Computed values

| crystal | symmetry | case | method | remark | principal ⁸⁹Y hyperfine value (smallest in size) [MHz] | principal ⁸⁹Y hyperfine value (middle in size) [MHz] | principal ⁸⁹Y hyperfine value (largest in size) [MHz] |
|---|---|---|---|---|---|---|---|
| alpha-Al2O3 | R-3c | Y on Al's site next to Y on Al's site, charge +2, spin 1, about C1 symmetry, nucleus: Y with 9 O at 2.04 to 2.91 Å, part of the defect, 6.14 Å from the atom with the most spin | DFT-HSE06 | the isotropic part lacks core polarization | 2.59 | 3.97 | 4.08 |